Computed values

We ran SOGGA on AgCuIn2Te4 [I-42m] and found that its formation energy is -0.18 eV/atom. We ran HSE06 on CuAgMnSiS4 [I-4] and found that its transverse elastic wave velocity in the polycrystal is 2.464 km/s and its Debye temperature (elastic) is 302.5 K. When a neutral oxygen-site vacancy (VO) in trigonal SrSbAsO6 [P312] (27-atom simulation cell, with respect to the elemental phases) is calculated with r2SCAN, the formation energy is 3.58 eV. We ran HISS on tetragonal Mg5Ni [P4/mmm] and found that its theoretical bandgap energy is 0.00 eV.